In<sub>2</sub>SbP<sub>3</sub>O<sub>12</sub> (P6<sub>3</sub>, no. 173) by r2SCAN meta-GGA -> net spin moment 0.0 μB per atom
HgBaGe (P-6m2, no. 187) by r2SCAN meta-GGA -> net spin moment 0.0 μB per atom
PtCa<sub>2</sub>LiN<sub>2</sub> (Pmmm, no. 47) by DFT (PBEsol) -> net spin moment 0.0 μB per atom
SrPtI6 (C2/c) by r²SCAN+rVV10 -> net spin moment 0.0 μB per atom
Ir<sub>2</sub>SnAsSe<sub>2</sub> (Pm, no. 6) by r²SCAN+rVV10 -> net spin moment 0.0 μB per atom
GaSiP (Cm) by HSE06 hybrid DFT -> net spin moment 0.0 μB per atom
Ba<sub>2</sub>SrNbO<sub>6</sub>H (Cm, no. 8) by r2SCAN meta-GGA -> net spin moment 0.0 μB per atom
BiCdCaBaAs (Cmc2<sub>1</sub>, no. 36) by HSE06 hybrid DFT -> net spin moment 0.0 μB per atom
Ti3O5F (P4/mmm) by DFT (PBEsol) -> net spin moment 0.0 μB per atom
La2ThBe3Si3 (P63/mcm) by DFT (PBEsol) -> net spin moment 0.0 μB per atom
Zn2SnO4 (P4122) by r2SCAN meta-GGA -> net spin moment 0.0 μB per atom
cubic BN by r²SCAN+D4 -> net spin moment 0.0 μB per atom
AuAgBaSe<sub>2</sub> (I-4m2, no. 119) by r²SCAN+rVV10 -> net spin moment 0.0 μB per atom
PtAg<sub>2</sub>Br<sub>6</sub> (R-3, no. 148) by r²SCAN+rVV10 -> net spin moment 0.0 μB per atom
hexagonal GaTe (P6<sub>3</sub>/mmc, no. 194) by r²SCAN+rVV10 -> net spin moment 0.0 μB per atom
Dy<sub>2</sub>OSe<sub>2</sub> (Pnma, no. 62) by r2SCAN meta-GGA (remark: 4f moments left out) -> net spin moment 0.0 μB per atom